Simulation summary

| Formula | Case | Method | Remark | Result |
|---|---|---|---|---|
| otherwise bare Si0.5Ge0.5(001)-2×1 surface, biaxially strained by −2.0% to match the in-plane lattice of Si | reaction Si2H5* → SiH(SiH3)* + H* (decomposition of an adsorbed fragment; the group's H moves to a surface Si atom that is three or more bonds from its site, and its Si atom bonds to a surface Si atom that is bonded to its site) at the two atoms of one dimer (Si-Si2H5 and Si-H), 2.36 nm² simulation cell | HSE06-D3(BJ)//r2SCAN+rVV10 | r2SCAN+rVV10 missed its lab check on barriers; a lower path may exist; a spin crossing wasn't calculated; a structure isn't fully relaxed; one random arrangement of the alloy | energy barrier 1.27 eV; reverse reaction barrier 0.89 eV; overall energy barrier (largest rise from any state to a later one) 1.27 eV |
| α-quartz SiO2(0001) with 9.7 Q2 silanols (OH groups) per nm² | etch step (*O)2Si(OH)2 + HF(g) → (*O)SiF(OH)2 + *OH (HF breaking the Si-O back bond), in-plane supercell area: 1.44 nm2 | ωB97M-V//r2SCAN+rVV10 with a CCSD(T) cluster correction | r2SCAN+rVV10 missed its lab check on barriers | activation barrier relative to the adsorbed state 1.68 eV; TS energy relative to separated reactants 1.24 eV; Ea,rev 1.14 eV |